Calculations on TaMo3 (space group Imma) with DFT-r2SCAN yield a density of states at the Fermi energy of 0.40 per eV per atom.

Calculations on Mg4Rh5Ir (space group P4/mmm) with DFT-r2SCAN yield a density of states at the Fermi energy of 0.59 per eV per atom.